{"formula": "α-cristobalite SiO2(101) surface with 4.9 single silanol groups per nm²", "case": "surface O atom (bonded to H and Si, and to Al of the adsorbate; 0.1 Å above the adsorbate-free surface's top heavy atom) beside intact adsorbed AlCl, surface coverage 0.61 nm⁻²", "xc": "r²SCAN on r²SCAN+rVV10 geometries", "remark": "at best metastable, as a reacted form is lower", "net Bader charge of the oxygen atom in the ground state [e]": -1.57, "Bader charge on O in the core-hole state, including the charge of the hole [e]": -1.11}